formula & case & method & remark & classical h⁺ capture barrier (CCD curve crossing, q$_{initial}$ = -2) [eV] & Marcus barrier for hole capture in charge state -2 [eV] \\
\hline
m-hafnium oxide & H$_\text{i}$–Al$_\text{Hf}$ center, total magnetization (μB): 1 for q = -1, 0 for q = -2, metastable minimum for q = -1 & DD-r2SCAN & one charge is never the lowest (negative U); it has rearranged away from the named sites; one vibration describes it poorly; the host also self-traps holes; such barriers missed their lab check, and real ones can be far lower & 0.71 & 0.25 \\